Calculated properties

Compound; Space group; Case; Method; Remark; Substitutional energy [eV]
trigonal ZnCd7S5Se3; P3m1; As_Se (site 1 of 3), 1 out of 9; r2SCAN; -; 2.13
rhombohedral RhTa2C; R-3m; Mo_Ta, 1 out of 14; HSE06; -; 1.17
cubic V4ZrHf; F-43m; Ta_Hf, 1 out of 4; HSE06; doubtful: the cells may differ in a second way, such as a distortion that only some of them made, so their differences needn't come from the stated change; -0.73
Ta3FeS6; P6322; Ru substituting for Fe, 1 in 4; PBEsol; -; 0.18